Simulation summary

| Compound | Symmetry | Case | Theory | Formation energy from the elements [eV/atom] |
|---|---|---|---|---|
| V6AlGa | Pm-3 | 1 + 1 superlattice | PET-OMat-S (machine-learned potential) | -0.2 |